DFT results

## Ag1 La8 Rh5 (I-4), palladium dopant on a rhodium site (site 2 of 2), substitution level 1/10
PBEsol results
density of states within about 0.4 eV of the Fermi energy: 0.705 states/eV per atom

## Ag1 Ge4 Pt3 Y2 (P-4m2), neutral yttrium antisite on the platinum site (5-fold site), 30-site supercell
TPSS results
density of states within about 0.4 eV of the Fermi energy: 0.404 states/eV per atom

## Hf1 Te6 Ti1 Zr1 (P3m1)
HSE12s results
density of states within about 0.4 eV of the Fermi energy: 0.206 states/eV per atom

## Ta2MoN3 (P-6m2)
HSE06 results
density of states within about 0.4 eV of the Fermi energy: 0.279 states/eV per atom

## Sr2TiTaO6 (Fm-3m), La substituting for Sr, 1 in 8
v2-sregTM results
density of states within about 0.4 eV of the Fermi energy: 0.247 states/eV per atom

## C1 Hf3 Sb1 (Cmcm), boron dopant on a carbon site, substitution level 1/6
PBEsol results
density of states within about 0.4 eV of the Fermi energy: 0.426 states/eV per atom

## Y2Ni3Cu (P63/mmc), neutral Ni vacancy, 36-atom cell
PBEsol results
density of states within about 0.4 eV of the Fermi energy: 0.633 states/eV per atom

## S3 Se1 Sn4 Te4 (P3m1), neutral selenium antisite on the sulfur site (site 3 of 3), 36-site supercell
HSE06+D3(BJ) results
density of states within about 0.4 eV of the Fermi energy: 0.160 states/eV per atom

## N3 Nb2 Zr1 (R32), neutral zirconium antisite on the niobium site (site 2 of 2), 48-site supercell
r²SCAN+D3(BJ)-ATM+SOC results
density of states within about 0.4 eV of the Fermi energy: 0.328 states/eV per atom

## LiZr3 (I4/mmm), neutral Li-on-Zr antisite (site 2 of 2), 32-atom cell
PBEsol results
density of states within about 0.4 eV of the Fermi energy: 1.034 states/eV per atom

## Al11 La1 Rh1 (P-1), neutral aluminum vacancy defect (next to 12 Al, 1 La and 1 Rh), 26-site supercell
PBEsol results
density of states within about 0.4 eV of the Fermi energy: 0.416 states/eV per atom

## B1 N2 Ti4 (Cmcm)
OFR2 results
density of states within about 0.4 eV of the Fermi energy: 0.466 states/eV per atom

## Cr3Si-type Nb3Rh, tungsten dopant on a niobium site, 4.17% W doping
PBEsol results
density of states within about 0.4 eV of the Fermi energy: 0.931 states/eV per atom

## Co1 P1 Ta4 (I422), carbon dopant on a phosphorus site, substitution level 1/4
HSE06 results
density of states within about 0.4 eV of the Fermi energy: 0.447 states/eV per atom

## Ir2 La1 Ti2 (I4/mmm)
HSE06 results
density of states within about 0.4 eV of the Fermi energy: 0.753 states/eV per atom

## Ge5 Te1 Y8 (I-4), neutral yttrium antisite on the germanium site (site 1 of 2), 28-site supercell
HSE06 results
density of states within about 0.4 eV of the Fermi energy: 0.650 states/eV per atom